ordered Sn<sub>0.5</sub>Si<sub>0.5</sub>C (space group #156), neutral vacancy on the Sn sublattice (site 3 of 3), 36-site supercell, all Δμ = 0 relative to the elemental phases
functional: RPBE
remark: doubtful: it includes the strain energy of another functional's geometry
defect formation energy: 5.22 eV

GaS (space group R3m), sheet, 4 layers
functional: LDA
remark: doubtful
electron affinity: 4.26 eV

ordered In<sub>0.5</sub>Al<sub>0.5</sub>N (space group #156), (11-20) surface plane, film 5.0 angstroms in thickness
functional: PET-MAD-S 1.6 (machine-learned potential)
surface energy: 1.71 J/m2

LiSr3AsO6 (space group R-3c)
functional: PBEsol+D3
hole mass (harmonic mean over directions): 1.984 m_e

ordered Sc<sub>0.125</sub>Ga<sub>0.5</sub>Al<sub>0.375</sub>N (space group #6), neutral vacancy on the Ga sublattice (site 1 of 4), 32 atoms per supercell
functional: PBE0
remark: doubtful: the cell, or its vacuum, may be too small for this result
computed widest gap near the Fermi level: 2.852 eV
computed gap between filled and empty levels: 2.852 eV
net spin moment of the cell: 1 μB
largest spin moment on one atom: 0.584 μB

H<sub>2</sub>NiO<sub>2</sub> (space group #164)
functional: rev-vdW-DF2
mean electron mass: 1.54 m_e

Mo<sub>3</sub>Se<sub>4</sub> (space group #166)
functional: PET-OMat-S (machine-learned potential)
remark: doubtful: it includes the strain energy of another functional's geometry
energy of formation: -0.15 eV/atom

TaNbO5 (space group Pm), N substituting for O (site 3 of 5), 20% N
functional: LDA
remark: doubtful: the moment doesn't fit the electron count, so bands are partly filled on this k-mesh
net spin moment of the cell: 0.555 μB
largest spin moment on one atom: 0.319 μB

Al<sub>3</sub>As<sub>2</sub>Sb (space group #44), (100) surface plane, film 4.1 angstroms in thickness
functional: PBEsol
electron affinity: 3.77 eV

fluorite-type H<sub>2</sub>Ti
functional: r2SCAN
lattice constant a: 4.409 Å
measured: a = 4.44 Å (fcc, made by self-propagating combustion synthesis, X-ray diffraction)

Mo<sub>2</sub>W (space group #69), (001) surface plane, film 20.2 angstroms in thickness
functional: rev-vdW-DF2
density of states within about 0.2 eV of the Fermi level: 0.746 states/eV per atom

Bi-I, (10-11) surface plane, film 7.6 angstroms in thickness
functional: LDA (VWN)
computed band gap: 0.00 eV
measured: bulk Bi (R-3m): smallest direct gap = 0.01 eV (0 K, L-point gap of a semimetal, indirect band overlap)